LiMg2Pt (space group R-3m), under +2% of biaxial strain in the (111) plane
functional: PBEsol
density of states within about 0.4 eV of the Fermi energy: 0.357 states/eV per atom

LaAu2Si2 (space group I4/mmm), neutral La-on-Au antisite, 25-atom cell, from the pure elements
functional: PET-OMat-S (machine-learned potential)
remark: doubtful: the cell, or its vacuum, may be too small for this result
ΔEf: 1.68 eV

GaAlN2 (space group Pmn21), (100) slab, 4.8 Å film
functional: PBE
E_vac − E_CBM: 3.88 eV

CdHgZn2S4 (space group P3m1)
functional: Stillinger-Weber (force field)
remark: without LO-TO splitting
highest phonon wavenumber at q = 0 (without LO–TO splitting): 449 cm-1

Cd3SeTe2 (space group C2), Cu_i^{0} center, 24-atom cell, from the pure elements
functional: r2SCAN
ΔEf: 1.46 eV

In3GaTe2Se2 (space group C2), (100) surface, 12.2 Å film
functional: LDA
E_vac − E_CBM: 4.59 eV

CoAl6 (space group C2/m), (100) surface, 4.3 Å film
functional: PBEsol
calculated electronic band gap: 0.00 eV

ZrGeO4 (space group I41/a), (001) slab, 10.5 Å film
functional: r2SCAN
calculated direct gap Eg,dir: 4.499 eV